Computed values

Q: What does r²SCAN give for In4NSbAs2 [#25]?
A: The mean nearest-neighbour (NN) distance of arsenic for a coordination number of 4 is 2.634 angstrom.